Simulation summary

We ran diffusion Monte Carlo on cohesion (with LDA's fixed nodes) on Be$_3$N$_2$ (Ia$\bar{3}$, No. 206) and found that its cohesive energy by diffusion Monte Carlo is 5.18 eV per atom.

We ran diffusion Monte Carlo on cohesion (with LDA's fixed nodes) on Na$_2$ZrCl$_6$ (P321, No. 150) and found that its cohesive energy by diffusion Monte Carlo is 3.97 eV per atom.

We ran diffusion Monte Carlo on cohesion (with LDA's fixed nodes) on Y$_4$C$_3$ (I$\bar{4}$3d, No. 220) and found that its cohesive energy by diffusion Monte Carlo is 6.22 eV per atom.

We ran diffusion Monte Carlo on cohesion (with LDA's fixed nodes) on CsK$_2$P (Fm$\bar{3}$m, No. 225) and found that its cohesive energy by diffusion Monte Carlo is 1.80 eV per atom.

We ran diffusion Monte Carlo on cohesion (with LDA's fixed nodes) on Be$_3$AsP (I2$_1$2$_1$2$_1$, No. 24) and found that its cohesive energy by diffusion Monte Carlo is 3.51 eV per atom.

We ran diffusion Monte Carlo on cohesion (with LDA's fixed nodes) on BaMg$_2$P$_2$ (P$\bar{3}$m1, No. 164) and found that its cohesive energy by diffusion Monte Carlo is 3.48 eV per atom.

When LaBr2Cl (P21/m) is calculated with diffusion Monte Carlo on cohesion (with LDA's fixed nodes), the cohesive energy by diffusion Monte Carlo is 4.69 eV per atom.

We ran diffusion Monte Carlo on cohesion (with LDA's fixed nodes) on orthorhombic KBF$_4$ and found that its cohesive energy by diffusion Monte Carlo is 4.93 eV per atom.

We ran diffusion Monte Carlo on cohesion (with LDA's fixed nodes) on Sr$_3$Al$_2$P$_4$ (C2/c, No. 15) and found that its cohesive energy by diffusion Monte Carlo is 3.99 eV per atom.

When CaMg2Sb2 (P-3m1) is calculated with diffusion Monte Carlo on cohesion (with LDA's fixed nodes), the cohesive energy by diffusion Monte Carlo is 2.92 eV per atom.

We ran diffusion Monte Carlo on cohesion (with LDA's fixed nodes) on Cl (Cmce) and found that its cohesive energy by diffusion Monte Carlo is 1.43 eV per atom. In the lab, it shows a cohesive energy of 1.4 eV per atom (solid, at melting point).

When AlSb is calculated with diffusion Monte Carlo on cohesion (with LDA's fixed nodes), the cohesive energy by diffusion Monte Carlo is 3.30 eV per atom. When it is measured, the cohesive energy is 160 kcal/mol.